HSE predicts that ε-Ag3Sn (space group Pmmn, orthorhombic) (-1.5% uniaxial strain parallel to [010]) (remark: without LO-TO splitting) has a highest optical phonon frequency at Γ of 156 cm^-1.